{"compound": "Bi3SbTe6", "space_group": "Pm, No. 6", "system": "two-dimensional (2D) nanosheet, 1 layer", "method": "PBE+D3(BJ)", "electron affinity [eV]": 4.3}
{"compound": "LiBiI4", "space_group": "Imma, No. 74", "system": "(110) surface plane, 9.4 Å film", "method": "DFT-PBE", "electron affinity [eV]": 4.4}
{"compound": "YAl2N3", "space_group": "Cmc2_1, No. 36", "system": "(110) surface plane, 10.0 Å film", "method": "DFT-PBEsol", "electron affinity [eV]": 1.7}
{"compound": "BeSnP2", "system": "(110)-oriented slab, about 10 Å thick (on the ordered crystal's own axes), with As for the outermost P", "method": "DFT (LDA)", "electron affinity [eV]": 4.8}
{"compound": "Ga2AlPAs2", "space_group": "Imm2", "system": "(010) surface, 5.9 Å film", "method": "DFT (LDA)", "electron affinity [eV]": 5.2}
{"compound": "ZnTe", "system": "(10-10)-oriented slab, about 11 Å thick", "method": "HSE06@PBE", "electron affinity [eV]": 3.1}
{"compound": "Bi2Sb2SeSTe4", "system": "sheet", "method": "AM05", "remark": "doubtful", "electron affinity [eV]": 5.0}
{"compound": "PtS", "space_group": "P42/mmc", "system": "(101) surface, 9.0 Å film", "method": "DFT (r2SCAN)", "electron affinity [eV]": 5.1}
{"compound": "KCaCO3F", "space_group": "P-6m2, No. 187", "system": "(11-20) surface plane, 7.6 Å film", "method": "PBE+D3(BJ)", "electron affinity [eV]": 1.3}
{"compound": "GaAlSb2", "space_group": "Cm, No. 8", "system": "(010) surface plane, 4.4 Å film", "method": "DFT-PBE", "electron affinity [eV]": 3.8}
{"compound": "Ni2Cl3Br", "space_group": "C2/m, No. 12", "system": "two-dimensional (2D) nanosheet, 1 layer", "method": "rev-vdW-DF2", "electron affinity [eV]": 5.6}
{"compound": "CuPt-ordered InGaP2", "system": "(11-20) surface plane, 10.0 Å film", "method": "DFT-PBEsol", "electron affinity [eV]": 4.3}
{"compound": "LuF3", "space_group": "P-3m1, No. 164", "system": "(11-20) surface plane, 7.7 Å film", "method": "HSE06@PBE", "electron affinity [eV]": 1.6}
{"compound": "2H-CdI2", "space_group": "P-3m1, No. 164", "system": "two-dimensional (2D) nanosheet, 2 layers", "method": "MS2", "electron affinity [eV]": 3.8}
{"compound": "cubic BAs", "system": "(110) surface plane, 11.8 Å film", "method": "DFT (LDA)", "electron affinity [eV]": 5.3}
{"compound": "In3GaN4", "space_group": "R3m", "system": "(11-20) surface, 8.6 Å film", "method": "hybrid DFT (HSE06)", "electron affinity [eV]": 4.4}
{"compound": "SnGeSeTe", "space_group": "R3m, No. 160", "system": "(11-20) surface plane, 8.4 Å film", "method": "DFT-PBE", "electron affinity [eV]": 4.0}
{"compound": "zinc-blende AlP", "system": "(110) surface plane, 15.5 Å film", "method": "DFT (r2SCAN)", "electron affinity [eV]": 4.4}
{"compound": "BiSbS3", "space_group": "Cm, No. 8", "system": "two-dimensional (2D) nanosheet, 1 layer", "method": "PBE+D3(BJ)", "electron affinity [eV]": 5.0}
{"compound": "HfSiTe4", "space_group": "Cmc21", "system": "(110) surface, 11.4 Å film", "method": "hybrid DFT (HSE06)", "electron affinity [eV]": 4.1}
{"compound": "SnGe2Te3", "space_group": "Cm, No. 8", "system": "(010) surface plane, 4.2 Å film", "method": "DFT-PBE", "electron affinity [eV]": 3.9}
{"compound": "InGaNAs", "system": "(11-20)-oriented slab, about 7 Å thick (on the ordered crystal's own axes), with P for the outermost As", "method": "DFT (r2SCAN)", "electron affinity [eV]": 4.6}
{"compound": "HgZn5Te6", "space_group": "Cm, No. 8", "system": "(010) surface plane, 19.5 Å film", "method": "DFT-PBEsol", "electron affinity [eV]": 3.9}
{"compound": "HfO2", "space_group": "P42/nmc", "system": "(100) surface, 14.4 Å film", "expt.": "HfO2 (phase not stated): electron affinity = 2.7 eV", "method": "HSE06@PBE", "electron affinity [eV]": 1.5}
{"compound": "SnSSe", "space_group": "P3m1", "system": "sheet, 4 layers", "method": "PBE+D3(BJ)", "electron affinity [eV]": 5.6}
{"compound": "Sn3S3Te2Se", "system": "two-dimensional (2D) nanosheet", "method": "HSE03", "remark": "doubtful", "electron affinity [eV]": 5.6}
{"compound": "PbSnO2", "space_group": "P4mm, No. 99", "system": "two-dimensional (2D) nanosheet, 3 layers", "method": "rev-vdW-DF2", "remark": "doubtful", "electron affinity [eV]": 2.2}
{"compound": "Mg2CdZnO4", "space_group": "Cm, No. 8", "system": "(010) surface plane, 8.4 Å film", "method": "WC", "electron affinity [eV]": 3.8}
{"compound": "Sb4Se3Te3", "space_group": "Pm, No. 6", "system": "two-dimensional (2D) nanosheet, 2 layers", "method": "DFT (LDA)", "remark": "doubtful", "electron affinity [eV]": 4.5}
{"compound": "CdHgSTe", "space_group": "R3m, No. 160", "system": "(11-20) surface plane, 4.5 Å film", "method": "HSE06+D3(BJ)-ATM", "electron affinity [eV]": 3.7}
{"compound": "Li4AlTaO6", "space_group": "Amm2", "system": "(010) surface, 10.3 Å film", "method": "DFT (LDA)", "electron affinity [eV]": 2.3}
{"compound": "WSSe", "space_group": "R3m", "system": "sheet, 1 layer", "method": "DFT (LDA)", "remark": "doubtful", "electron affinity [eV]": 4.2}